Formula & Space group & Case & Theory & Remark & Mean atomic volume [Å³/atom] \\
\hline
Li₄PoTe & P4/mmm & - & GGA-PBEsol & - & 23.3 \\
ZrTiClF₅ & I4mm & - & r²SCAN & not the ground state & 19.0 \\
AlBN₂ & Pmn2₁ & +1% biaxial strain parallel to (100) & r²SCAN & - & 8.1 \\
SrCaPt2Ga & Imm2 & - & HSE & - & 22.7 \\